Computed values

At the SG4 level, a Zn substitutional on Mg (ZnMg) in MgSc2In in Fm-3m, no. 225 (on 1 of 8 sublattice sites) (remark: doubtful: it includes the strain energy of another functional's geometry) shows a substitution energy E_sub of -0.47 eV.
At the r²SCAN level, ordered CdS0.2Te0.8 in R3m, no. 160 shows a cell volume per atom of 33.2 Å³ per atom.
According to r²SCAN+D3(BJ)-ATM, the (100) surface of TlSe-type InGaSe2 in I4/mcm (12.1 Å film) has a vacuum work function of 5.16 eV.
According to HSE06, an Al substitutional on Si (AlSi) (9-fold site) in ScRh3Si7 in R-3c, no. 167 (on 1 of 28 sublattice sites) has a DOS within ~0.4 eV of EF of 0.062 states/eV per atom.
At the HSE12s level, BaIrRhB2(100) surface in I-4m2, no. 119 (5.8 Å thick film) (remark: doubtful: it includes the strain energy of another functional's geometry) shows a surface energy γ of 1.66 J/m^2.
At the HSE06 level, Mg4RhPd2Au(11-20) surface in R-3m, no. 166 (8.9 Å thick film) (remark: doubtful: it includes the strain energy of another functional's geometry) shows a surface energy γ of 1.15 J/m^2.
At the HSE06 level, LiScSi2O6(001) surface in C2/c, no. 15 (7.5 Å thick film) shows an E_vac − E_CBM of 2.74 eV.
At the r²SCAN level, the (001) surface of Ti2Mo in I4/mmm (9.4 Å film) shows a DOS within ~0.2 eV of EF of 1.388 states/eV per atom.